GaAlAs2 (P3m1, no. 156) by DFT (PBEsol) -> electron band mass 0.06 m_0
WMo3S4Se4 (P3m1, no. 156), -2% equibiaxial strain in (0001) by GFN1-xTB (tight binding) (remark: doubtful: it relaxed to a cell whose proportions differ from the given one's by over 8%) -> electron band mass 1.13 m_0
GeSi3O8 (C2, no. 5), [010] axis strained uniaxially by +1.6% by PBEsol+D3 -> electron band mass 0.70 m_0
LiAgTa2O6 (R3) by r2SCAN meta-GGA -> electron band mass 0.90 m_0
SnGeSi10 (Cm) by GFN1-xTB (tight binding) (remark: doubtful: the gap is so narrow that the bands may be inverted) -> electron band mass 0.42 m_0
ScBN2 (R3m, no. 160) by DFT (PBE) -> electron band mass 1.37 m_0
B3PSb2 (P3m1, no. 156) by r2SCAN meta-GGA -> electron band mass 0.35 m_0
InNbO4 (Cmmm), +2% biaxial strain in the (001) plane, other dimensions held by DFT-LDA -> electron band mass 0.55 m_0
Al5P2As2Sb (I-4m2, no. 119) by DFT (PBE) (remark: doubtful) -> electron band mass 0.45 m_0
Cd2Zn3S4Se (R3m, no. 160), (0001) biaxial strain, ε∥ = -3.6%, ε⊥ = 0 by DFT (PBE) -> electron band mass 0.13 m_0
GeSb2SeTe3, sheet, +2% uniaxial strain along a shortest lattice vector, other dimensions held by DFT (PBE) -> electron band mass 0.11 m_0
Cs2PbSnI6 (P4/m) by DFT (PBEsol) -> electron band mass 0.13 m_0
LuInGa2O6 (Cm, no. 8) by DFT (PBEsol) -> electron band mass 0.25 m_0
double perovskite Cs2AgInF6 (Fm-3m) by DFT (PBEsol) -> electron band mass 0.42 m_0
ZrGeSiO6 (P2, no. 3) by GLLB-SC -> electron band mass 0.86 m_0
moschelite (HgI) (I4/mmm, no. 139), under 1 GPa by GLLB-SC (remark: doubtful) -> electron band mass 0.18 m_0